Within DFT (r2SCAN), orthorhombic Ga$_{2}$NiSc$_{5}$ (Pbam, No. 55) is found to have an interband contribution to ε$_{2}$ at 3 eV of 13 and an interband contribution to ε$_{2}$ at 5 eV of 7.8.
Within DFT (r2SCAN), monoclinic Zn$_{11}$AgY (C2/m, No. 12) is found to have an interband contribution to ε$_{2}$ at 3 eV of 17 and an interband contribution to ε$_{2}$ at 5 eV of 4.6.
Within DFT (r2SCAN), YPdAl3 (Pnma) is found to have an interband contribution to ε$_{2}$ at 3 eV of 16 and an interband contribution to ε$_{2}$ at 5 eV of 7.4.
Within DFT (r2SCAN), cubic Al$_{5}$ZnS$_{8}$ (F$\bar{4}$3m, No. 216) is found to have an interband contribution to ε$_{2}$ at 3 eV of 0.84 and an interband contribution to ε$_{2}$ at 5 eV of 3.2.
Within DFT (r2SCAN), AgGa4Bi (C2/m) is found to have an interband contribution to ε$_{2}$ at 3 eV of 15 and an interband contribution to ε$_{2}$ at 5 eV of 3.7.
Within r2SCAN+rVV10, trigonal AgTl$_{2}$Cs$_{3}$Br$_{9}$ (P$\bar{3}$m1, No. 164) is found to have an interband contribution to ε$_{2}$ at 0.5 eV of 0.01, an interband contribution to ε$_{2}$ at 0.75 eV of 2.5, an interband contribution to ε$_{2}$ at 1 eV of 3.9, an interband contribution to ε$_{2}$ at 1.25 eV of 2.7, an interband contribution to ε$_{2}$ at 1.5 eV of 3.3 and an interband contribution to ε$_{2}$ at 2 eV of 4.8.
Ca3IrN3 (Cmcm) was studied in DFT (r2SCAN), where its interband contribution to ε$_{2}$ at 3 eV equals 3.0 and its interband contribution to ε$_{2}$ at 5 eV equals 4.5.
orthorhombic CrYB$_{4}$ (Pbam, No. 55) was studied in DFT (r2SCAN), where its interband contribution to ε$_{2}$ at 3 eV equals 14 and its interband contribution to ε$_{2}$ at 5 eV equals 10.
orthorhombic IrHf (Cmcm, No. 63) was studied in DFT (r2SCAN), where its interband contribution to ε$_{2}$ at 3 eV equals 15 and its interband contribution to ε$_{2}$ at 5 eV equals 15.
Within DFT (r2SCAN), hexagonal Hg$_{3}$Ca (P6$_{3}$/mmc, No. 194) is found to have an interband contribution to ε$_{2}$ at 0.5 eV of 97, an interband contribution to ε$_{2}$ at 0.75 eV of 36, an interband contribution to ε$_{2}$ at 1 eV of 20, an interband contribution to ε$_{2}$ at 1.25 eV of 16, an interband contribution to ε$_{2}$ at 1.5 eV of 12 and an interband contribution to ε$_{2}$ at 2 eV of 19.
hexagonal Ag$_{3}$Ni$_{2}$Sc$_{3}$ (P$\bar{6}$2m, No. 189) was studied in DFT (r2SCAN), where its interband contribution to ε$_{2}$ at 0.5 eV equals 77, its interband contribution to ε$_{2}$ at 0.75 eV equals 44, its interband contribution to ε$_{2}$ at 1 eV equals 35, its interband contribution to ε$_{2}$ at 1.25 eV equals 24, its interband contribution to ε$_{2}$ at 1.5 eV equals 19 and its interband contribution to ε$_{2}$ at 2 eV equals 14.
ScCuAl2 (Cmcm) was studied in DFT (r2SCAN), where its interband contribution to ε$_{2}$ at 0.5 eV equals 33, its interband contribution to ε$_{2}$ at 0.75 eV equals 31, its interband contribution to ε$_{2}$ at 1 eV equals 41, its interband contribution to ε$_{2}$ at 1.25 eV equals 36, its interband contribution to ε$_{2}$ at 1.5 eV equals 32 and its interband contribution to ε$_{2}$ at 2 eV equals 25.
monoclinic Nb$_{2}$Te (C2/m, No. 12) was studied in DFT (r2SCAN), where its interband contribution to ε$_{2}$ at 0.5 eV equals 70, its interband contribution to ε$_{2}$ at 0.75 eV equals 52, its interband contribution to ε$_{2}$ at 1 eV equals 39, its interband contribution to ε$_{2}$ at 1.25 eV equals 32, its interband contribution to ε$_{2}$ at 1.5 eV equals 26 and its interband contribution to ε$_{2}$ at 2 eV equals 22.
Within DFT (r2SCAN), tetragonal AuPdZr (I4mm, No. 107) is found to have an interband contribution to ε$_{2}$ at 0.5 eV of 0.06, an interband contribution to ε$_{2}$ at 0.75 eV of 2.3, an interband contribution to ε$_{2}$ at 1 eV of 11, an interband contribution to ε$_{2}$ at 1.25 eV of 18, an interband contribution to ε$_{2}$ at 1.5 eV of 11 and an interband contribution to ε$_{2}$ at 2 eV of 15.
Within DFT (r2SCAN), tetragonal In$_{5}$Se (P4/mmm, No. 123) is found to have an interband contribution to ε$_{2}$ at 3 eV of 9.4 and an interband contribution to ε$_{2}$ at 5 eV of 3.1.
rhombohedral Nb$_{2}$TaGa$_{2}$S$_{6}$ (R32, No. 155) was studied in r2SCAN+rVV10, where its interband contribution to ε$_{2}$ at 3 eV equals 12 and its interband contribution to ε$_{2}$ at 5 eV equals 14.